Computed values

adsorbate-free Mo (110) facet, surface Mo atom (bonded to H and 10 Mo, and to 2 C and Mo of the adsorbate; 0.1 Å above the adsorbate-free surface's top heavy atom) beside reacted Mo(C6H6)2 (split into C12H11Mo (on Mo) and H (on Mo)), surface concentration Γ = 0.89 nm⁻² | r²SCAN ΔSCF on r²SCAN+rVV10 geometries (remark: its lab check passed, but had no case like this; other products may be lower) | core-level Mo 3d5/2 binding energy (from the Fermi level, calibrated to one measured line) 227.99 eV | core-level Mo 3d5/2 binding-energy shift (relative to the substrate's own line) 0.10 eV | initial-state part of the Mo 3d5/2 shift (relative to the substrate's own line) 0.24 eV | final-state (screening) part of the Mo 3d5/2 shift (relative to the substrate's own line) -0.14 eV